Crystal & Case & Method & Remark & d$_{min}$(Sn–S) for Sn with CN = 5 [Å] & Longest Sn–S bond distance at the 5-coordinate Sn site [Å] \\
\hline
single-layer SnS sheet with the SnS-type lattice & at +4% biaxial strain, uniform polarization reversal at fixed lattice, at the transition state & r2SCAN+rVV10 & not checked against measurements & 2.54 & 3.45 \\